crystal & symmetry & case & theory & remark & result \\
\hline
cubic V6MnGa & Pm-3, no. 200 & (100)-oriented surface & the study of adsorption in BEEF-vdW (on RPBE's structures) & - & spread of the adsorption energy of CO over BEEF-vdW's ensemble 0.29 eV \\
monoclinic Sr3TaO6 & P21/c, no. 14 & - & r²SCAN+rVV10 & - & formation energy -3.0 eV per atom \\
tetragonal LaCo8Si5 & I4/mcm, no. 140 & - & r2SCAN meta-GGA & - & largest atomic moment 1.63 μB; magnetisation 0.60 T; size of the spin polarisation at Fermi level 70 %; lead of parallel spins over the best other order 4 meV per magnetic atom \\
tetragonal Mo5As4 & I4/m, no. 87 & - & r2SCAN meta-GGA & - & bulk modulus 162 GPa \\
tetragonal Cd8Zn23AuTe32 & P-42m, no. 111 & - & r²SCAN+rVV10 & - & density 5.84 g/cm³; energy above competing phases 25 meV/atom; cohesive energy 2.57 eV/atom; states at Fermi level 0.20 per eV per atom \\
TiVC & I-42d & - & DFT (PBEsol) & - & density 5.21 g/cm³; energy above competing phases 53 meV/atom; states at Fermi level 0.47 per eV per atom \\
cubic Sc3SnB & Pm-3m, no. 221 & (100)-oriented surface & r²SCAN+rVV10 & - & surface energy 1.6 J/m² \\
YHf5N6 & C2/m & - & r2SCAN meta-GGA & - & bulk modulus 261 GPa \\
rhombohedral MnFe8 & R-3, no. 148 & - & r2SCAN meta-GGA & - & bulk modulus 158 GPa \\
B2 LaMg & Pm-3m, no. 221 & (210)-oriented surface & r2SCAN meta-GGA & - & work function 2.9 eV \\
orthorhombic BaRh2Zn3 & Cmcm, no. 63 & - & r²SCAN+rVV10 & - & volume 19 Å³ per atom \\
Ir7VN16 & P1 & - & r²SCANh & - & formation energy 0.2 eV per atom \\
tetragonal TbNi2GeP & I4mm, no. 107 & - & r2SCAN meta-GGA & - & density 8.48 g/cm³; energy above competing phases -3 meV/atom; states at Fermi level 0.42 per eV per atom \\
monoclinic Ti15OsS32 & Cm, no. 8 & - & r2SCAN meta-GGA & - & largest atomic moment 0.89 μB; magnetisation 0.00 T; lead of parallel spins over the best other order -10 meV per magnetic atom \\
monoclinic Ba16Cu31InO32 & C2/m, no. 12 & (110)-oriented surface & r2SCAN meta-GGA & may be polar & surface energy 0.8 J/m² \\
tetragonal AgGaI4 & I-4, no. 82 & - & r²SCAN+rVV10 & - & shear modulus 6 GPa; Young's modulus 16 GPa \\
monoclinic HfTi2O6 & P21/c, no. 14 & non-spin-polarized & r2SCAN meta-GGA & - & volume 11 Å³ per atom \\
rhombohedral LaAg3S3 & R-3, no. 148 & - & r2SCAN meta-GGA & - & bulk modulus 59 GPa \\
cubic Pr3InO & Pm-3m, no. 221 & - & r2SCAN meta-GGA & - & formation energy -1.5 eV per atom \\
AsS & Pbcn & interstitial Co & r²SCAN+rVV10, against HSE06's band edges & - & defect's donor level, below the conduction-band bottom 0.85 eV; defect's acceptor level, above the valence-band top 1.07 eV; defect's deepest level, from the nearer band edge 0.36 eV \\
monoclinic monocalcium aluminate & P21, no. 4 & compare: structure & RPBE & - & band gap in RPBE 4.24 eV \\
hexagonal CeHCl2 & P63/mmc, no. 194 & - & r²SCAN+rVV10 & - & density 4.02 g/cm³; energy above competing phases -13 meV/atom; cohesive energy 4.40 eV/atom \\
orthorhombic Na2GeOS2 & Cmc21, no. 36 & - & r2SCAN meta-GGA & - & flatness of the equilibrium shape 1.758; share of the equilibrium shape on its main form of face 42 %; mean surface energy of the equilibrium shape 0.28 J/m²; formation energy of a 5 nm particle -1.280 eV per atom \\
rhombohedral Ba24Nb15SbO64 & R3m, no. 160 & - & r2SCAN meta-GGA & - & density 5.34 g/cm³; energy above competing phases 28 meV/atom; cohesive energy 6.28 eV/atom \\
triclinic SrSi2O5 & P-1, no. 2 & - & r²SCAN+rVV10 & - & formation energy -3.2 eV per atom \\
orthorhombic NbS5 & Cmcm, no. 63 & - & r²SCAN+rVV10, harmonic & - & lowest optical phonon at Γ (negative if imaginary) by r2SCAN -372 cm⁻¹; highest phonon at Γ without the LO shift by r2SCAN 558 cm⁻¹; lowest phonon among the waves that double the cell (negative if imaginary) by r2SCAN -371 cm⁻¹; most imaginary phonon (negative, or 0 if there is none) by r2SCAN -372 cm⁻¹; top of the phonon spectrum by r2SCAN 559 cm⁻¹ \\
monoclinic AgAlP2S6 & C2, no. 5 & - & r²SCAN+rVV10 & - & volume 20 Å³ per atom \\
trigonal Nd2TeS2 & P-3m1, no. 164 & (01-12)-oriented surface & r2SCAN meta-GGA & - & surface energy 0.6 J/m² \\
Ba6SnNb4O18 & R-3m & (0001) surface & r2SCAN meta-GGA & - & surface energy 0.7 J/m² \\
Zr4CN & I41md & (310) surface & r2SCAN meta-GGA & - & adsorption energy of whole H2 in r2SCAN -0.30 eV \\
rhombohedral UVC2 & R-3m, no. 166 & - & r2SCAN meta-GGA & - & theoretical band gap 0.0 eV \\
tetragonal AgMg2GaTe4 & I-42m, no. 121 & Ca dopant on a Ga site & r²SCAN+rVV10, against HSE06's band edges & - & defect's donor level, below the conduction-band bottom 1.76 eV; defect's acceptor level, above the valence-band top 0.42 eV; defect's deepest level, from the nearer band edge 0.42 eV \\